| Crystal | Theory | Result |
|---|---|---|
| CN-terminated Ge₂ slab with an H-passivated back side at −1.7% strain and a sheet electron concentration of 25×10¹² cm⁻² | r2SCAN meta-GGA | Stark shift of the band gap 10 meV; Vg -0.944 V; capacitance-equivalent oxide thickness 1.83 nm |
| H\|Ge1Si1\|F with 6×10¹² holes per cm² | LDA (rigid bands) | Stark shift of the band gap 0 meV |
| H\|Ge2\|CH3 at +0.8% strain with 6×10¹² holes per cm² | LDA (rigid bands) | Stark shift of the band gap -18 meV |